Simulation summary

Crystal  Space group  System  Functional  Remark  Result
Ti2Au3In3  Amm2, orthorhombic  in the Hf2Au3In3 lattice  GGA-PBEsol  -  mean distance to the nearest neighbour 2.878 Å; mean distance from the Ti site to its 12 nearest neighbours 3.008 Å
Ga2Al5P2As5  R3m, rhombohedral  under uniaxial strain of -4.5% in the [1-100] direction, other dimensions fixed  GGA-PBE  -  mean distance to the nearest neighbour 2.395 Å; shortest distance from Al to its first shell of neighbours 2.367 Å; longest distance from Al to its first shell of neighbours 2.458 Å
Co3Cu  P-3m1, trigonal  (11-20) biaxial strain, ε_∥ = +1.5%, ε_⊥ = 0  GGA-PBEsol  -  mean distance to the nearest neighbour 2.439 Å; shortest distance from Co to its first shell of neighbours 2.425 Å; longest distance from Co to its first shell of neighbours 2.567 Å
ZnGa2S4  Aem2, orthorhombic  -  GGA-PBEsol  doubtful  mean distance to the nearest neighbour 2.287 Å
TiVSi4  F222, orthorhombic  in the TiNbSi4 lattice  DFT-LDA  -  mean distance to the nearest neighbour 2.530 Å; mean distance from the V site to its 10 nearest neighbours 2.665 Å
3R-WS2  R3m  +2.4% shear strain between [1-100] and [0001]  PBE+D3(BJ)  -  mean distance to the nearest neighbour 2.406 Å; shortest distance from S to its first shell of neighbours 2.405 Å; longest distance from S to its first shell of neighbours 2.410 Å
D022 ZrAl3  -  in the ZrGa3 lattice  GGA-PBEsol  -  mean distance to the nearest neighbour 2.732 Å; mean distance from the Al site to its 12 nearest neighbours 2.892 Å
Sc2InGaO6  P-3m1  +3% uniaxial strain along [11-20], other dimensions held  GGA-PBE  -  mean distance to the nearest neighbour 2.088 Å; shortest distance from In to its first shell of neighbours 2.230 Å; longest distance from In to its first shell of neighbours 2.276 Å
CdAlGaS4  I-4, tetragonal  (110) biaxial strain, ε_∥ = -3%, ε_⊥ = 0  GGA-PBEsol  -  mean distance to the nearest neighbour 2.289 Å
GaNbO4  Pmc2_1, orthorhombic  +1.5% [100]/[010] shear strain  GGA-PBEsol  -  mean distance to the nearest neighbour 1.831 Å; shortest distance from O to its first shell of neighbours 1.764 Å; longest distance from O to its first shell of neighbours 2.050 Å
V2Pt3SSe9  P3m1, trigonal  +0.75% [0001]/[1-100] shear strain  PBE+D3(BJ)  -  mean distance to the nearest neighbour 2.499 Å; shortest distance from Pt to its first shell of neighbours 2.497 Å; longest distance from Pt to its first shell of neighbours 2.505 Å
HfVN2  P-6m2, hexagonal  in the HfTaN2 lattice  GGA-PBE  -  mean distance to the nearest neighbour 2.218 Å; mean distance from the V site to its 6 nearest neighbours 2.189 Å
ordered Ga0.75Al0.25As  P3m1, trigonal  under uniaxial strain of +3.6% in the [0001] direction, other dimensions fixed  r²SCAN  -  mean distance to the nearest neighbour 2.471 Å; shortest distance from Al to its first shell of neighbours 2.468 Å; longest distance from Al to its first shell of neighbours 2.533 Å
ScCo4Si  P-6m2, hexagonal  (0001) biaxial strain, ε_∥ = +2.4%, ε_⊥ = 0  GGA-PBE  -  mean distance to the nearest neighbour 2.464 Å; shortest distance from Co to its first shell of neighbours 2.379 Å; longest distance from Co to its first shell of neighbours 2.504 Å
FeCo2NiB4  Pm  +2% uniaxial strain along [010], other dimensions held  GGA-PBEsol  -  mean distance to the nearest neighbour 1.959 Å; shortest distance from Co to its first shell of neighbours 2.032 Å; longest distance from Co to its first shell of neighbours 2.166 Å
ordered Sr0.5Ca0.5ZrO3  I-42m, tetragonal  under uniaxial strain of +2% in the [001] direction, other dimensions fixed  GGA-PBEsol  -  mean distance to the nearest neighbour 2.187 Å; shortest distance from O to its first shell of neighbours 2.087 Å; longest distance from O to its first shell of neighbours 2.113 Å
Cu2SSe  P3m1  +2% biaxial strain in the (0001) plane, other dimensions held  GGA-PBEsol  -  mean distance to the nearest neighbour 2.297 Å; shortest distance from Se to its first shell of neighbours 2.269 Å; longest distance from Se to its first shell of neighbours 2.404 Å
FeNiB2  Pmn21  +2.25% shear strain between [001] and [010]  GGA-PBE  -  mean distance to the nearest neighbour 1.963 Å; shortest distance from B to its first shell of neighbours 1.841 Å; longest distance from B to its first shell of neighbours 2.196 Å
SrTiO3  Amm2, orthorhombic  (010) biaxial strain, ε_∥ = +2%, ε_⊥ = 0  GGA-PBE  -  mean distance to the nearest neighbour 2.055 Å; shortest distance from Sr to its first shell of neighbours 2.673 Å; longest distance from Sr to its first shell of neighbours 3.051 Å
TiTaN2  P4/mmm, tetragonal  (001) biaxial strain, ε_∥ = +3%, ε_⊥ = 0  GGA-PBEsol  -  mean distance to the nearest neighbour 2.144 Å; shortest distance from Ta to its first shell of neighbours 2.144 Å; longest distance from Ta to its first shell of neighbours 2.219 Å
ordered In0.5Ga0.5AlSe3  Cm, monoclinic  (001) biaxial strain, ε_∥ = +2.4%, ε_⊥ = 0  r²SCAN  -  mean distance to the nearest neighbour 2.442 Å; shortest distance from Se to its first shell of neighbours 2.351 Å; longest distance from Se to its first shell of neighbours 2.720 Å
NaSbO2  P4mm, tetragonal  (110) plane strained biaxially by +2%  GGA-PBEsol  -  mean distance to the nearest neighbour 2.149 Å; shortest distance from Sb to its first shell of neighbours 2.101 Å; longest distance from Sb to its first shell of neighbours 2.101 Å; strain normal to the (110) plane -0.391 %
HfS2  -  sheet  GGA-PBEsol  -  mean distance to the nearest neighbour 2.527 Å; height between the outermost atoms 2.889 Å; lattice constant a 3.590 Å; mean distance from the Hf site to its 6 nearest neighbours 2.527 Å
Cr2AlBi  P2_1, monoclinic  (001) biaxial strain, ε_∥ = +3%, ε_⊥ = 0  DFT-LDA  -  mean distance to the nearest neighbour 2.562 Å; shortest distance from Bi to its first shell of neighbours 2.633 Å; longest distance from Bi to its first shell of neighbours 3.292 Å